First-principles data

At the DFT (r2SCAN) level, trigonal PtAu$_{6}$Zn$_{10}$ (space group P$\bar{3}$1m) shows a volume of 16 Å³/atom.